First-principles data

According to DFT (PBE), a substitutional vanadium impurity at the Si site in monoclinic Li2Si2O5 [#3] (on 1 of 8 sublattice sites) has a lattice parameter along the a axis of 5.901 Å, a lattice parameter b of 4.879 Å, a c-axis length of 8.039 Å, a ⟨d⟩ from the doped site to its 4 NNs of 1.798 Å and an atomic volume change ΔΩ/Ω_0 of 2.055 %.